compound & symmetry & case & method & remark & result \\
\hline
rutile GeO$_{2}$ & #136 & sulfur substituting for oxygen (SO), charge q = 0, n$_{def}$ = 1×10²⁰ cm⁻³ & r2SCAN + T-matrix and Boltzmann transport & this method missed its lab check & average phonon-defect relaxation rate 1/τ at 1.5 THz, force-constant change only 0.74 ns⁻¹; average phonon-defect relaxation rate 1/τ at 2 THz, force-constant change only 2.5 ns⁻¹; average phonon-defect relaxation rate 1/τ at 3 THz, force-constant change only 27 ns⁻¹; average phonon-defect relaxation rate 1/τ at 4 THz, force-constant change only 72 ns⁻¹; average phonon-defect relaxation rate 1/τ at 6 THz, force-constant change only 77 ns⁻¹; average phonon-defect relaxation rate 1/τ at 8 THz, force-constant change only 66 ns⁻¹ \\
ZnInGaO4 & R3m & Ba on Ga's site & HSE & not checked against measurements & ZPL position for electron capture by a center of charge 0 1.81 eV; relaxation energy for electron capture in charge state 0 1.01 eV; average phonon energy ⟨ħω⟩ for electron trapping at a defect of charge 0 47 meV; Huang–Rhys factor S (lower bound, electron capture, q = 0) 21.7; classical ΔE$_{b}$ for nonradiative electron capture at charge 0 0.16 eV; vertical emission energy for radiative electron capture by the 0 state 0.80 eV \\
gas-phase dissociative ionization e⁻ + Rh(CNMe) → Rh + CNMe⁺ + 2 e⁻ & - & CNMe: methyl isocyanide & CCSD(T)//ωB97X-D3(BJ) & not checked against measurements; some of this molecule's thresholds have a large triples correction; a ground state's spin is unsure; an atom's spin-orbit lowering may be too small & thermodynamic threshold energy at 0 K 13.41 eV \\
hydroxylated α-Al$_{2}$O$_{3}$(0001) with a bridging OH density of 15.3 nm⁻² & - & band of the O-C stretch of CH3 bonded to O (mixed with the bend of OH bonded to two Al and Hf; one mode per cell) at the reacting site after the step O-H* + Hf(MeCp)2Me(OMe) → O-Hf(MeCp)2(OMe)* + CH4, 1.4 nm² supercell & r2SCAN+rVV10 & the product may have lower forms & mean length of the bonds involved in the stretch 1.395 Å; longitudinal interatomic force constant (Cartesian IFC) of the bond 22.6 eV/Å²; contribution of the assigned motion to the band 52 % \\
interstitial Na atom in normal-density a-SiO$_{2}$ generated by bond switching & - & for q = 0, averaged over cells with only the lowest-energy site of each counted & PBEsol on r2SCAN geometries & not checked against measurements; the glass is a bond-switching model; charge or spin leaves the guest in some cells & solution energy relative to bulk Na 0.65 eV; solution energy relative to an isolated Na atom -0.50 eV \\
gaseous Si3H8 & - & at 10 Pa with 100 Pa N$_{2}$ as the bath gas & unimolecular rate theory on ωB97M-V//PBE0-D3(BJ) & this method missed its lab check on main-group rates & lg(k$_{upper}$ / s⁻¹) at 100 °C, one-step unimolecular decomposition, sum over channels -12.9; lg(k$_{upper}$ / s⁻¹) at 200 °C, one-step unimolecular decomposition, sum over channels -6.4; lg(k$_{upper}$ / s⁻¹) at 300 °C, one-step unimolecular decomposition, sum over channels -2.3; lg(k$_{upper}$ / s⁻¹) at 400 °C, one-step unimolecular decomposition, sum over channels 0.6; T(k$_{tot}$,upper = 0.01 s⁻¹) for one-step unimolecular decomposition 310 °C \\
bare Ru(0001) & - & reaction Ru(PhEt)(Et-chd) → Ru(PhEt)* + Et-chd* (Ru(PhEt)(Et-chd) = (1-ethyl-1,4-cyclohexadiene)(ethylbenzene)ruthenium) at a full inhibitor layer of bis(dimethylamino)dimethylsilane (bound by SiMe2(NMe2)2 → SiC6H17N2* + ½ H2; 1.9 per nm²), less one molecule per cell,, 1.57 nm² cell & rev-vdW-DF2//r2SCAN+rVV10 & not checked against measurements; its electronic state is in doubt & reaction energy to the adsorbed products, relative to the separated reactants -1.33 eV \\
hydroxylated α-cristobalite SiO$_{2}$(101) (single silanols, 4.9 OH/nm²) & - & S atom (in a molecule with no bond to the surface; bonded to 3 O and C) of intact adsorbed MeSO3H, coverage 0.61 × 10¹⁴ cm⁻² & r2SCAN ΔSCF on r2SCAN+rVV10 geometries & its lab check passed, but had no case like this & S 2p3/2 core-electron binding energy (CEBE) from the adsorbate-free substrate's vacuum level on a scale anchored to one measured line 174.35 eV \\
gas-phase dissociation PGMEA⁻ (in loosely held pieces) → CH3OCH2CH(CH3)OCO + CH3⁻ & - & parent molecule: 1-methoxy-2-propyl acetate & ωB97M-V//ωB97X-D3(BJ) & not checked against measurements; the ion is at best metastable & D(0 K) 3.80 eV \\
Cu substituting for Si at the Σ5 (210)[001] symmetric tilt grain boundary in diamond-cubic Si & - & substituting on the most open Si site, charge 0, one solute atom per 0.99 nm² & r²SCAN & not checked against measurements & E$_{seg}$ relative to a substitutional site in bulk Si (negative if bound) -0.32 eV \\
gaseous BaI2 & - & name: barium diiodide & binary-encounter-Bethe (BEB) theory on Hartree-Fock orbitals with an ωB97M-V threshold & not checked against measurements; too low, as an outer core shell is left out & total electron ionization cross section at 70 eV 16.3 Å²; total electron ionization cross section at 100 eV 14.3 Å²; total electron ionization cross section at 200 eV 9.94 Å²; total electron ionization cross section at 500 eV 5.27 Å²; total electron ionization cross section at 1000 eV 3.06 Å² \\
NH$_{2}$ adlayer on the Si-terminated Mo$_{5}$Si$_{3}$(110) surface & - & 1.01 nm² surface supercell & RPBE//rev-vdW-DF2 & not checked against measurements; the surface itself rearranges & E$_{f}$ per adsorbate at 9.9 nm⁻² (average, referenced to NH$_{3}$(g) and H$_{2}$(g)) 0.04 eV; E$_{f}$ per adsorbate at 11.9 nm⁻² (average, referenced to NH$_{3}$(g) and H$_{2}$(g)) 0.19 eV; E$_{f}$ per adsorbate at 13.9 nm⁻² (average, referenced to NH$_{3}$(g) and H$_{2}$(g)) 0.39 eV; E$_{f}$ per adsorbate at 15.9 nm⁻² (average, referenced to NH$_{3}$(g) and H$_{2}$(g)) 0.69 eV \\
gaseous Co(SiH3)(CO)2 & - & name: dicarbonyl(silyl)cobalt & r2SCAN-D4//ωB97X-D3(BJ) & a ground state's spin is unsure & E$_{el}$(S = 0) − E$_{el}$(S = 1) -0.22 eV \\
the aqueous cleavage of the Si-O bond of Si(OH)2F-OSiH3 (a cluster model of SiO2) by acid hydrolysis with H3O⁺ & - & 2 further explicit waters, etchant at 1 mol/L, associative path & ωB97M-V/SMD//B3LYP-D4 & this method missed its lab check; the vibrations don't confirm a saddle; probably too high, as the hydronium must stay beside the bond & TS2 electronic energy (H transfer, vs. free reactants) 15.0 kJ/mol \\
free-standing (100) slab of polar orthorhombic (Pca21) Hf$_{0.5}$Zr$_{0.5}$O$_{2}$ with 6 cation layers & - & P ∥ c, alternating Hf/Zr planes, 2 HCl(ads)/26 Å² on each face & one-shot HSE06 on r2SCAN+rVV10 orbitals and geometries & not checked against measurements; sensitive to the arrangement of H; the k-mesh can miss a band edge & ionisation energy of the positively polarised face 8.40 eV; VBM depth below the vacuum level of the negative polar face 8.63 eV; electron affinity (positive polarization face) 3.73 eV; E$_{vac}$ − E$_{CBM}$ at the negative polar face 3.97 eV; calculated band-gap energy (counting any surface states) 4.66 eV \\
regular silicon-silicon bond near the interface of SiO$_{2}$ on Si(001) & - & 0.2 Å into the amorphous SiO2 from interface 2, total charge +1, reaction: Si-H-Si → Si-Si + H on a nearby anion & HISS & one path at one site in one model; not checked against measurements & activation energy of the forward reaction 1.80 eV \\
adsorbate-free Au(111) surface & - & ordered monolayer of the phosphonic acid C4H11O3P (R-PO(OH)2 → RPO3H* + ½ H2, R = butyl), coverage 4.58 molecules nm⁻², 1 per surface cell & optB88-vdW on rev-vdW-DF2 geometries & not checked against measurements; without the herringbone reconstruction & reaction energy per molecule relative to the uncoated surface and gas-phase molecules (negative = favorable) -0.94 eV \\
MoPt2-type Pt$_{2}$W & - & r²SCAN geometry, a < b < c setting & LAK + Boltzmann transport with a constant mean free path & the same calculation in r2SCAN missed its lab check; so anisotropic that a polycrystal's value can lie far from the mean & 295 K Hall concentration (unsigned, from the mean Hall coefficient) 4.96 ×10²² cm⁻³; Hall-effect mobility at 295 K per nm of carrier mean free path 1.39 cm2/V·s \\
HfO$_{2}$ & #29 & ruthenium hopping between interstitial positions, path: the lowest for long-range travel along one line, charge +1 & HSE & a rival form or path lies close; not checked against measurements & migration volume ΔV$_{m}$ = ∂E$_{m}$/∂P 3.6 Å^3 \\
Al & Fm-3m & Cu-N pair (Cu on Al's site and interstitial N), 108-site supercell, 3.38 Å apart, sharing 2 host neighbours, N beside 4 Al & PBEsol on rescaled r2SCAN geometries & not checked against measurements; takes r2SCAN's k-mesh correction, which is too large for this functional; may not be converged with the k-mesh & binding energy E$_{b}$ (positive values indicate an attractive interaction) 0.036 eV \\
polar o-Hf$_{0.5}$Zr$_{0.5}$O$_{2}$ with 6.25% of the cations replaced by Er and 1.56% of the O sites left vacant as compensation & - & (001)-oriented film at 0% biaxial strain, single Hf$_{15}$Zr$_{15}$Er$_{2}$O$_{63}$ special quasirandom structure & r²SCAN & not checked against measurements & mean static relative permittivity at constant strain 23.5; κ along the surface normal of the film (static, fixed strain) 25.2; mean optical dielectric constant 4.80; static relative permittivity ε$_{r}$ along the long axis a at constant strain 20.3; constant-strain static dielectric constant, b-axis component 24.9; static relative permittivity ε$_{r}$ along the polar c-axis at constant strain 25.2 \\
vanadium substitutional V_Zr in free-standing ML 1T-ZrSe$_{2}$ & - & - & HSE & a carrier spreads over the cell; such sites, shapes and spins missed their lab check & minimum V–Se distance for defect charge 0 2.62 Å; Bader charge of V for the defect in charge state 0 1.46 e \\
an isolated pair of neutral In and Ta atoms & - & lowest electronic state found, relative to the separate atoms & scalar-relativistic PBE0 & not checked against measurements & interaction energy at a separation of 0.4 Å 7957.2 eV; interaction energy at a separation of 0.45 Å 5481.7 eV; interaction energy at a separation of 0.5 Å 3881.3 eV; interaction energy at a separation of 0.6 Å 2101.3 eV; interaction energy at a separation of 0.7 Å 1202.3 eV; interaction energy at a separation of 0.8 Å 704.8 eV \\
interstitial O in amorphous In-Ga-Zn oxide (In:Ga:Zn = 3:2:1) & - & - & DD-PBE0 & a learned potential made the glass; not checked against measurements, and a related check on crystals missed & standard deviation among sites of the thermodynamic charge transition level (0/-2) 0.16 eV; RMS deviation of E(0/-2) − E$_{V}$ from its site average 0.18 eV \\